Calculated properties

| crystal | symmetry | system | method | remark | substitution energy [eV] |
|---|---|---|---|---|---|
| tetragonal SrRhPF | P4/nmm, tetragonal | point defect Sb_P, 1 in every 8 substituted | vdW-DF3-opt1 | doubtful: it includes the strain energy of another functional's geometry | 0.94 |
| 1T-tantalum disulfide | - | point defect Y_Ta, 1 in every 9 substituted | optB86b-vdW | doubtful: it includes the strain energy of another functional's geometry | -1.31 |
| tetragonal ZnIr2Te4 | I4_1/amd, tetragonal | point defect In_Zn, 1 in every 4 substituted | OFR2 | doubtful: it includes the strain energy of another functional's geometry | 0.63 |
| rhombohedral Cd6ZnS4Se3 | R3m, rhombohedral | point defect P_S (site 3 of 4), 1 in every 12 substituted | r2SCAN+D3(BJ)-ATM | doubtful: it includes the strain energy of another functional's geometry | 2.68 |
| monoclinic In3Al5PAs7 | Cm, monoclinic | point defect Ge_Al (site 2 of 5), 1 in every 15 substituted | HSE | doubtful: it includes the strain energy of another functional's geometry | 2.05 |
| orthorhombic TaW6Mo | Cmmm, orthorhombic | point defect Pb_Mo, 1 in every 4 substituted | r²SCAN | - | 3.56 |
| hexagonal Al2C | P6_3/mmc, hexagonal | point defect Hg_Al, 1 in every 36 substituted | optB88-vdW | doubtful: it includes the strain energy of another functional's geometry | 2.40 |
| LiZn2GaS4 | I-42m | Cd substituting for Zn, 1 in 8 | r²SCAN | - | 0.44 |
| tetragonal AgCuZnSnTe4 | I-4, tetragonal | point defect Ga_Zn, 1 in every 5 substituted | GGA-PBEsol | doubtful | 0.26 |
| rhombohedral Ti4MoC4N | R-3m, rhombohedral | point defect W_Mo, 1 in every 4 substituted | HSE | - | -0.02 |
| orthorhombic ZnSiN2 | - | B substituting for Zn, 1 in 8 | GAM | doubtful: it includes the strain energy of another functional's geometry | 3.70 |
| cubic Zr6PdIn | Pm-3, cubic | point defect Zn_In, 1 in every 4 substituted | HSE | - | 0.66 |
| trigonal Nb2MoSe2Te4 | P3m1, trigonal | point defect Cl_Se (site 1 of 2), 1 in every 8 substituted | rVV10 | doubtful: the cells may differ in a second way, such as a distortion that only some of them made, so their differences needn't come from the stated change | 0.21 |
| orthorhombic TaTiMo2Al12 | Fmmm, orthorhombic | point defect Ga_Al (next to 8 Al and 4 Mo), 1 in every 24 substituted | GGA-PBEsol | - | 0.17 |
| triclinic BeHg3S4 | P1, triclinic | point defect Sb_Hg (site 3 of 3), 1 in every 12 substituted | HSE | doubtful: it includes the strain energy of another functional's geometry | 1.74 |
| orthorhombic Sr2La2O5 | Cmce, orthorhombic | point defect Hf_La, 1 in every 8 substituted | TM | doubtful: it includes the strain energy of another functional's geometry | 1.63 |